Simulation summary

The coherent (111) twin boundary in cubic GaP (F-43m) (rotation-type twin, compressed by 3% perpendicular to the fault plane, constant-stress enthalpy including the work term, boundary-to-boundary separation 34 Å) was studied in TASK on r2SCAN geometries (remark: not checked against measurements; a shift away from the gap comes only from the repetition), where its calculated band-gap shrinkage equals 0.006 eV, its valence band maximum relative to that of the perfect crystal equals -0.008 eV and its conduction-band-edge shift with respect to the defect-free crystal, ΔE_CBM equals -0.014 eV.
Within dielectric-dependent range-separated hybrid r2SCAN, substitutional defect Te_S in an unsupported GaS sheet one monolayer thick (remark: the defect holds the carrier little better than the perfect sheet does; such values missed their lab check) is found to have a (+/0) CTL above the VBM of 0.26 eV, a (+/0) CTL below the CBM of 4.03 eV, a vacuum-referenced (+1/0) charge transition level of -7.07 eV, a (0/2−) CTL above the VBM of 4.43 eV, a (0/2−) CTL below the CBM of -0.14 eV and a vacuum-referenced (0/-2) charge transition level of -2.91 eV.
Within r2SCAN+rVV10, chlorine on the selenium site in α-GeSe (Pnma) is found to have a Bader charge of the Cl atom in charge state +1 of -0.61 e and a Bader charge of the Cl atom in charge state -1 of -0.66 e.
An O atom (neighbours Ga at 1.87 Å (which has 4 O), Zn at 1.98 Å (4 O), Zn at 1.99 Å (4 O), In at 2.54 Å (4 O); 3.35 Å from the defect) at an O vacancy (charge 0; the missing O was bonded to 2 In and 1 Ga; nearest metals Ga at 1.5 Å, In at 1.8 Å, In at 2.5 Å, Ga at 3.4 Å and Zn at 3.5 Å) in a-In–Ga–Zn–O with cation ratio In:Ga:Zn = 3:1:2 was studied in HSE06 on r2SCAN geometries (remark: such values missed their lab check; a learned potential made the glass; the sign means little, as η is near 1), where its nuclear quadrupole coupling constant C_Q of ¹⁷O equals -2.71 MHz and its quadrupole asymmetry parameter η equals 0.98.